r²SCAN+U, with HSE06's ε∞ predicts that Na6Cu3Ti2GeO12 [No. 12] has a static k value of 18.7.
r²SCAN+rVV10, with HSE06's ε∞ gives La6O6(O2)5 [No. 12] a static k value of 18.6.
r²SCAN, with HSE06's ε∞ predicts that CuMoO4 [No. 8] has a static k value of 12.6.
r2SCAN gives Nb3V5O20 [P4] a static k value of 42.4.
r2SCAN predicts that Na4Li(CN2)2(N3) [No. 139] has a static k value of 10.5.
r²SCANh gives Ir5Ta9O30 [No. 5] a static k value of 31.5.
r2SCAN predicts that LiCaCuSiS4 [No. 144] has a static k value of 12.7.
PBEsol gives BaGa3AlThN6 [No. 1] a static k value of 19.4.